First-principles data

Task: estimate the PET-OMat-S (machine-learned potential) result for Ni₂SnCuIn₂ (space group P6̄m2).
Answer: formation energy 0.35 eV per atom

Task: estimate the MACE-MPA-0 (machine-learned potential) result for NbPt₂Al₅ (space group I4/mmm).
Answer: formation energy -0.68 eV per atom

Task: estimate the OFR2 result for Ti₂Al₂C₃ (space group C2/m).
Answer: formation energy -0.44 eV per atom

Task: estimate the r2SCAN result for Y₂Pt₂In (space group Immm).
Answer: formation energy -1.16 eV per atom

Q: What does HSE06 give for KNaSr₂Cl₆ (space group R3)?
A: The formation energy is -2.36 eV per atom.

Task: estimate the RPA@r²SCAN result for VCo₄Si₅ (space group P3m1).
Answer: formation energy -0.19 eV per atom

Q: What does PBEsol give for Ga₂AlPSe₃ (space group Cm)?
A: The formation energy is -0.58 eV per atom.

Task: estimate the mBEEF result for Mg4NiSTe4 (space group I-4) (remark: doubtful: it includes the strain energy of another functional's geometry).
Answer: formation energy -0.87 eV per atom

Q: What does HSE06 give for Sr₂Ir₂GeSi (space group P4mm) (remark: doubtful: it includes the strain energy of another functional's geometry)?
A: The formation energy is -0.77 eV per atom.

Task: estimate the r2SCAN result for FePtAl₂ (space group P4/mmm).
Answer: formation energy -0.64 eV per atom

Q: What does LDA give for tetragonal platinum monosulfide?
A: The formation energy is -0.53 eV per atom.
Experiment gives it a formation enthalpy of -81.6 kJ/mol (cooperite).

Task: estimate the TM result for Sc₂TiN₃ (space group Cmmm) (remark: doubtful: it includes the strain energy of another functional's geometry).
Answer: formation energy -1.94 eV per atom

Task: estimate the PBEsol result for MoAlGe (space group I4mm).
Answer: formation energy -0.24 eV per atom

Q: What does MS2 give for ordered Zn₀.₂₅Hg₀.₇₅Te (space group Amm2) (remark: doubtful: it includes the strain energy of another functional's geometry)?
A: The formation energy is -0.21 eV per atom.

Task: estimate the PBEsol result for Na₂ScH₅ (space group P4/mmm).
Answer: formation energy -0.13 eV per atom

Task: estimate the PET-OMat-S (machine-learned potential) result for HfZrV₂N₄ (space group R3m).
Answer: formation energy -1.38 eV per atom